First-principles data

When MoS3 [Imma, no. 74] is calculated with r²SCAN+SOC, the mean atomic volume is 19.3 Å3/atom.
We ran r²SCAN+SOC on C2MoN2Nb3 [P3m1, no. 156] and found that its mean atomic volume is 10.9 Å3/atom.